delta-Er2S3 [P21/m] by r2SCAN0 (remark: 4f levels left out) -> computed band gap 3.23 eV; vs experiment: band gap 2.58 eV (monoclinic, single crystal)